Within r2SCAN, SbBO4 [#141] (remark: without LO-TO splitting) is found to have an ω_max(Γ) of 975 cm-1.

bismuth sesquioxide (Bi2O3) [#14] (T = 300 K) was studied in r2SCAN, where its lattice contribution to the thermal conductivity along a within one grain of size 100 nm equals 0.71 W m⁻¹ K⁻¹, its lattice contribution to the thermal conductivity along b within one grain of size 100 nm equals 1.1 W m⁻¹ K⁻¹ and its c-axis lattice thermal conductivity of a single 100 nm grain equals 0.83 W m⁻¹ K⁻¹.